Simulation summary

- MgYRh4 (space group F-43m, #216): PBEsol computed energy gap 0.0 eV
- strontium hafnate (space group Cmcm, #63): HSE06 formation energy per atom -3.4 eV atom⁻¹ [experiment: SrHfO3 (monoclinic): formation enthalpy = -1827 kJ/mol]
- Al7Sb (space group P-6m2): LDA average volume per atom 18 A^3/atom
- YAuOSe (space group Cmme, #67): HSE03 computed energy gap 1.1 eV